## tetragonal LaRh2SbAs [P4/nmm, no. 129]
r2SCAN meta-GGA results
lattice constant a: 4.463 Å
lattice constant c: 10.15 Å
density: 8.893 g/cm³
mean distance to the nearest neighbour: 2.686 Å
shortest distance between two atoms: 2.462 Å

## Hf3NbTi2C6 [C2/m], neutral Nb-on-Hf antisite (site 1 of 2), 24-atom cell
HSE06 hybrid DFT results
density of states within about 0.4 eV of the Fermi level: 0.175 states/eV per atom